Formula; Symmetry; Theory; B0 [GPa]
rhombohedral In₅Ga₂Sb₇; R3m; DFT-r2SCAN; 45